Calculated properties

ordered Cd0.625Zn0.375Se (P3m1, no. 156), neutral Cd_Zn center (site 3 of 3), 48-atom simulation cell / hybrid DFT (HSE06) / avg. 1NN radial relaxation around the defect (+ outward, − inward): 0.144 angstrom / largest displacement magnitude among host-lattice atoms: 0.153 angstrom
ordered Al0.75Ga0.25Sb0.5As0.5 (Cmm2, no. 35) / DFT-PBEsol / Vickers hardness H_V from an empirical formula: 5.105 GPa / polycrystalline P-wave velocity: 4.935 km/s / transverse acoustic velocity v_T in polycrystalline form: 2.785 km/s / θ_D from elastic constants: 311.7 K
RbCrCl3 (C2/c), (110) surface, 12.0 Å film / MACE-MPA-0 (machine-learned potential) (remark: not the ground state) / surface energy per unit area: 0.10 J/m²
La3Au2Ag3 (P-62m), (10-10) surface, 12.9 Å film / hybrid DFT (HSE06) / theoretical band gap: 0.00 eV
ordered In2S1.5Se1.5 (Pm, no. 6) / PET-OMat-S+D3(BJ) (machine-learned potential) / atomic volume: 24.9 Å³ per atom
Mg2TiIr5B2 (P4/mbm, no. 127), Cu_Ir center (4-fold site), 1/20 substitution / DFT (r2SCAN) / lattice constant a: 9.428 angstrom / length of lattice vector c: 2.956 angstrom / ⟨d⟩ from the doped site to its 4 NNs: 2.219 angstrom / ΔV/V (per-atom volumes): -0.323 %
Al5PAsSb3 (R3m) / hybrid DFT (HSE06) / theoretical lowest direct band-gap energy E_dir: 1.030 eV / directionally averaged hole effective mass (harmonic mean): 0.243 mₑ
FePt2Ni (I-4m2, no. 119), (1 0 0)-oriented surface, 9.3 Å thick layer / DFT (r2SCAN) / magnetization M: 1.24 μB per atom